First-principles data

Within rev-vdW-DF2, CH$_2$CH$_2$OH adsorbed on N(CH$_3$)$_2$-precovered Mo(110) with 4.5 N(CH$_3$)$_2$ per nm² (surface cell area 1.12 nm²) (remark: the layer rearranges into a higher form than its reference, and a lower one may exist) is found to have a smallest bond length between C of the adsorbate and Mo of the surface of 2.23 angstrom, a smallest bond length between H of the adsorbate and Mo of the surface of 2.08 angstrom, a maximum C–H bond distance in the adsorbate of 1.15 angstrom, a C–C bond length in the adsorbate of 1.53 angstrom, a C–O bond length in the adsorbate of 1.45 angstrom and an O–H bond length in the adsorbate of 0.97 angstrom.